tetragonal NiCaSiN (space group P4/nmm, #129) by r2SCAN => bulk modulus 127 GPa
hexagonal Mn3VZr2 (space group P63/mmc, #194) by r2SCAN => bulk modulus 78 GPa
ZnSr2Ge2O7 melilite by r2SCAN => bulk modulus 86 GPa
monoclinic Bi6La5Sr (space group C2/m, #12) by r2SCAN+rVV10 => bulk modulus 49 GPa